First-principles data

[SevenNet-l3i5 (machine-learned potential)] IrPd3Si4 (P4mm, #99): minimum optical phonon frequency ω_min at the Γ point (imaginary modes negative) = 61.35 cm⁻¹
[GGA-PBEsol] Cr2SeTe (Pmn21, #31), +2.4% uniaxial strain along [100]: longest Se–neighbour distance in the first coordination sphere = 2.609 Å, ⟨ε_⊥⟩ = -1.039 %
[PBE+U] Mn2O10SbSr5 (I4/mmm, #139): unit-cell parameter a = 5.448 Å, c-axis length = 17.60 Å
[PET-MAD-S 1.6 (machine-learned potential)] CdSnSeTe (P4/mmm): formation energy = -0.42 eV/atom
[GGA-PBEsol] PbMgS2 (R-3m): calculated minimum direct band gap = 1.296 eV
[PET-OMat-S (machine-learned potential)] Al2Cu (P-3m1, #164), +2% biaxial strain in the (0001) plane, other dimensions held: E_strained − E_unstrained = 7.286 meV atom⁻¹, direction-averaged in-plane stress σ_ip (positive for tension) = 3.780 GPa
[HSE06@PBE] elemental sulfur (P3121, #152): calculated minimum direct band gap = 3.152 eV
[revTPSS] CoHf2NiSi2 (R3m, #160), -0.5% uniaxial strain along [0001]: density of states N(E) averaged over approximately E_F ± 0.2 eV = 1.060 states/eV per atom, near-E_F spin polarization = -32.66 %, largest atomic spin magnetic moment = 0.460 μ_B
[GGA-PBEsol] Al2In3N7Sc2 (R3m, #160) (remark: doubtful): directional harmonic mean hole mass ⟨1/m_h*⟩⁻¹ = 0.585 m₀
[GGA-PBE] scheelite strontium tungsten oxide, at 8 GPa: change in cell volume = -9.567 %
[HSE] MnO6Sr2Ti (P4/mmm, #123), +1.6% biaxial strain in the (001) plane (remark: not the ground state): largest atomic spin magnetic moment = 2.925 μ_B
[HSEsol] C3GeSi2 (P63mc, #186), -0.8% biaxial strain in the (11-20) plane: calculated minimum direct band gap = 4.184 eV